According to DFT (r2SCAN), an O vacancy with added 2 H near the interface of amorphous SiO<sub>2</sub> on amorphous InGaZnO<sub>4</sub> (model 2) (d<sub>int</sub> = 1.7 Å (in a-SiO<sub>2</sub>, from interface #1)) (remark: one site in one model; shallow levels aren't counted; the passivant doesn't stay bonded at the defect; includes a wider rearrangement of the stack; its depth differs with its charge) has a q(E<sub>F</sub> = E<sub>VBM</sub>), a-InGaZnO<sub>4</sub> of 4 e and a most stable charge state when E<sub>F</sub> lies at the CBM of a-InGaZnO<sub>4</sub> of 0.00 e.